DFT results

Compound	Symmetry	Functional	net magnetization [Bohr magnetons per atom]
AlFe	Pnma	r2SCAN	1.15